Simulation summary

compound, symmetry, theory, E_form [eV/atom], measured
orthorhombic Ca2NbO4 (calcium niobium oxide), Pbam, r²SCANh, -3.11, -
hexagonal Y3NiAlTe7 (yttrium nickel aluminum telluride), P63, r2SCAN meta-GGA, -1.12, -
KCuO2, Cmcm, r²SCAN+U, -1.14, -
B19 TiPd, Pmma, r2SCAN meta-GGA, -0.55, -
NaAlTe2, I4/mcm, r²SCAN+rVV10, -0.81, -
orthorhombic CoTeO3, Pbca, r2SCAN meta-GGA, -1.12, -
tetragonal RhTi, -, r²SCAN+rVV10, -0.79, "RhTi (phase not stated): formation enthalpy = -143 kJ/mol (calorimetry at 1400 K, high-temperature mixing calorimetry)"
Ba2TeCl2, P-3m1, r2SCAN meta-GGA, -2.61, -